zinc-blende gallium(III) phosphide, nearest-neighbor Zn_Ga–H_i pair, charge -1, spin 1/2, about Cs symmetry, nucleus: P with 4 Ga at 2.36 to 2.38 Å, 2.38 Å from the atom with the most spin by PBEsol on HSE06 geometries (remark: this charge is never the stable one) → net spin on the atom (in its Voronoi cell) 0.053 electrons
tetragonal strontium titanium oxide, Au_Ti, charge -2, spin 1/2, about C1 symmetry, nucleus: Ti with 6 O at 1.81 to 2.03 Å, 3.92 Å from the atom with the most spin by DD-PBE0 on HSE06 geometries (remark: this charge is never the stable one; some of the distortion may be the host's own) → net spin on the atom (in its Voronoi cell) 0.026 electrons
diamond-cubic germanium (#227), nearest-neighbor N_Ge–O_i pair, at the measured lattice, charge 0, spin 1/2, about C1 symmetry, nucleus: Ge with 4 Ge at 2.45 Å, 4.03 Å from the atom with the most spin, the lower in isotropic coupling's size of 2 such by r2SCAN on HSE06 geometries → net spin on the atom (in its Voronoi cell) 0.037 electrons
4H-carborundum, nearest-neighbor Sc_Si–C_i pair, 4H polytype, charge -2, spin 1/2, on the quasi-cubic site of Si, about Cs symmetry, nucleus: Sc with 5 C at 2.09 to 2.17 Å, part of the defect, 2.09 Å from the atom with the most spin by HSE06 → net spin on the atom (in its Voronoi cell) 0.134 electrons, net p spin on the atom (in its PAW sphere) 0.020 electrons, net d spin on the atom (in its PAW sphere) 0.121 electrons
monoclinic HfO2 (P21/c), Al on Hf's site next to Al on Hf's site, charge -1, spin 1/2, about C1 symmetry, nucleus: Hf with 7 O at 2.02 to 2.32 Å, 2.18 Å from the atom with the most spin by r2SCAN on HSE06 geometries (remark: this charge is never the stable one) → net spin on the atom (in its Voronoi cell) -0.005 electrons
monoclinic zirconium oxide, nearest-neighbor La_Zr–Ta_Zr pair, charge +1, spin 1/2, about C1 symmetry, nucleus: Zr with 7 O at 2.03 to 2.27 Å, 2.27 Å from the atom with the most spin by HSE06 (remark: a lower, rearranged state exists) → net spin on the atom (in its Voronoi cell) -0.005 electrons, net s spin on the atom (in its PAW sphere) -0.001 electrons, net d spin on the atom (in its PAW sphere) -0.003 electrons
hexagonal lanthanum(III) oxide (#164), nearest-neighbor Si_La–H_i pair, charge +1, spin 1/2, about C1 symmetry, nucleus: Si with 4 O at 1.64 to 1.67 Å, part of the defect, 4.07 Å from the atom with the most spin by HSE06 (remark: this charge is never the stable one; probably depends on the cell's size) → net spin on the atom (in its Voronoi cell) 0.003 electrons, net s spin on the atom (in its PAW sphere) 0.001 electrons, net p spin on the atom (in its PAW sphere) 0.001 electrons, net d spin on the atom (in its PAW sphere) 0.001 electrons
β-trisilicon tetranitride, nearest-neighbor Hf_Si–Va_N pair, charge -2, spin 1/2, on the N site with 3 Si at a mean 1.74 Å, about Cs symmetry, nucleus: Si with 3 N at 1.80 to 1.82 Å, 2.62 Å from the atom with the most spin, mean of 2 alike by HSE06 → net spin on the atom (in its Voronoi cell) 0.099 electrons, net s spin on the atom (in its PAW sphere) -0.006 electrons, net p spin on the atom (in its PAW sphere) 0.007 electrons, net d spin on the atom (in its PAW sphere) 0.011 electrons
corundum (aluminium oxide), nearest-neighbor La_Al–La_Al pair, charge +1, spin 1/2, about C1 symmetry, nucleus: Al with 6 O at 1.81 to 1.97 Å, 1.97 Å from the atom with the most spin by HSE06 → net spin on the atom (in its Voronoi cell) 0.003 electrons, net s spin on the atom (in its PAW sphere) -0.001 electrons, net p spin on the atom (in its PAW sphere) 0.001 electrons, net d spin on the atom (in its PAW sphere) 0.002 electrons
HfSiO4 (I41/amd), La on Hf's site next to P on Si's site, charge -1, spin 1/2, about C1 symmetry, nucleus: La with 8 O at 2.31 to 2.49 Å, part of the defect, 3.84 Å from the atom with the most spin by DD-PBE0 on HSE06 geometries (remark: this charge is never the stable one) → net spin on the atom (in its Voronoi cell) 0.001 electrons
zinc-blende InP (F-43m), Si on In's site next to a vacancy of P, charge +1, spin 1/2, about Cs symmetry, nucleus: In with 3 P at 2.59 to 2.67 Å and 1 In at 3.22 Å, 4.13 Å from the atom with the most spin, mean of 2 alike by PBEsol on HSE06 geometries → net spin on the atom (in its Voronoi cell) 0.026 electrons
hafnium zirconate (HfZrO4) (#7), nearest-neighbor N_O–N_O pair, polar orthorhombic phase, Hf and Zr in alternate (001) planes, charge -1, spin 1/2, on the O site with 2 Hf and 1 Zr at a mean 2.11 Å and the O site with 2 Hf and 2 Zr at a mean 2.19 Å, about C1 symmetry, nucleus: Zr with 5 O at 2.06 to 2.29 Å and 2 N at 2.09 to 2.21 Å, 2.21 Å from the atom with the most spin by HSE06 (remark: this charge is never the stable one) → net spin on the atom (in its Voronoi cell) -0.015 electrons, net s spin on the atom (in its PAW sphere) -0.003 electrons, net d spin on the atom (in its PAW sphere) -0.012 electrons, net f spin on the atom (in its PAW sphere) 0.001 electrons
bixbyite yttrium(III) oxide, Si_Y, charge +2, spin 1/2, on the Y site with 6 O at a mean 2.28 Å, about C1 symmetry, nucleus: Y with 6 O at 2.19 to 2.43 Å, 2.31 Å from the atom with the most spin by DD-PBE0 on HSE06 geometries → net spin on the atom (in its Voronoi cell) -0.006 electrons
MgO (Fm-3m), Re on Mg's site, charge +2, spin 3/2, about Oh symmetry, nucleus: Re with 6 O at 2.04 Å, part of the defect and with the most spin by HSE06 → net spin on the atom (in its Voronoi cell) 2.251 electrons, net s spin on the atom (in its PAW sphere) 0.023 electrons, net p spin on the atom (in its PAW sphere) 0.020 electrons, net d spin on the atom (in its PAW sphere) 2.304 electrons
zinc-blende gallium(III) arsenide (#216), Ir_i, charge +2, spin 1/2, about Cs symmetry, nucleus: Ga with 1 Ir at 2.43 Å, 3 As at 2.66 to 2.74 Å and 3 Ga at 2.67 to 2.70 Å, part of the defect, 2.43 Å from the atom with the most spin by DD-PBE0 on HSE06 geometries → net spin on the atom (in its Voronoi cell) 0.003 electrons
hexagonal germanium oxide, nearest-neighbor Y_Ge–Y_Ge pair, charge -1, spin 1/2, about C1 symmetry, nucleus: Y with 6 O at 2.10 to 2.91 Å, part of the defect, 6.58 Å from the atom with the most spin by r2SCAN on HSE06 geometries (remark: this charge is never the stable one) → net spin on the atom (in its Voronoi cell) 0.000 electrons
diamond cubic Si (Fd-3m), Au on Si's site next to S on Si's site, charge +1, spin 1, about C3v symmetry, nucleus: Au with 3 Si at 2.40 Å and 1 S at 2.71 Å, part of the defect and with the most spin by HSE06 (remark: the ground state is unsure) → net spin on the atom (in its Voronoi cell) 0.383 electrons, net s spin on the atom (in its PAW sphere) -0.010 electrons, net p spin on the atom (in its PAW sphere) 0.178 electrons, net d spin on the atom (in its PAW sphere) 0.077 electrons
β-gallia (#12), nearest-neighbor Li_Ga–Ti_Ga pair, charge 0, spin 1/2, on the Ga site with 4 O at a mean 1.84 Å and the Ga site with 6 O at a mean 2.00 Å, about C1 symmetry, nucleus: Ga with 4 O at 1.83 to 1.86 Å, 3.31 Å from the atom with the most spin by r2SCAN on HSE06 geometries → net spin on the atom (in its Voronoi cell) -0.002 electrons
cubic diamond (carbon), Y_C, charge 0, spin 1/2, about Cs symmetry, nucleus: C with 4 C at 1.50 to 1.59 Å and 1 Y at 2.39 Å, 1.5 Å from the atom with the most spin, mean of 2 alike by r2SCAN on HSE06 geometries → net spin on the atom (in its Voronoi cell) -0.002 electrons
alpha-quartz silicon dioxide, nearest-neighbor S_O–Va_O pair, charge -1, spin 1/2, about C1 symmetry, nucleus: Si with 2 O at 1.66 to 1.69 Å, 1 S at 2.15 Å and 1 Si at 2.37 Å, with the most spin by DD-PBE0 on HSE06 geometries (remark: a lower, rearranged state exists) → net spin on the atom (in its Voronoi cell) 0.333 electrons
wurtzite aluminium nitride, W_Al, charge -1, spin 2, about Cs symmetry, nucleus: Al with 4 N at 1.85 to 1.90 Å, 3.17 Å from the atom with the most spin, mean of 2 alike by HSE06 (remark: sensitive to the k-mesh) → net spin on the atom (in its Voronoi cell) 0.025 electrons, net s spin on the atom (in its PAW sphere) 0.003 electrons, net p spin on the atom (in its PAW sphere) 0.006 electrons, net d spin on the atom (in its PAW sphere) 0.004 electrons
disilicon dinitride oxide (Si2N2O) (#36), nearest-neighbor F_O–P_Si pair, charge +1, spin 1/2, about C1 symmetry, nucleus: Si with 1 O at 1.61 Å and 3 N at 1.71 to 1.76 Å, 3.07 Å from the atom with the most spin by PBEsol on HSE06 geometries → net spin on the atom (in its Voronoi cell) 0.009 electrons
rutile titania (#136), Ta_Ti, charge 0, spin 1/2, about C2v symmetry, nucleus: Ti with 6 O at 1.92 to 2.00 Å, 3.56 Å from the atom with the most spin, mean of 2 alike by HSE06 (remark: the defect's images may have set the spin's place) → net spin on the atom (in its Voronoi cell) 0.016 electrons, net s spin on the atom (in its PAW sphere) 0.001 electrons, net p spin on the atom (in its PAW sphere) 0.001 electrons, net d spin on the atom (in its PAW sphere) 0.016 electrons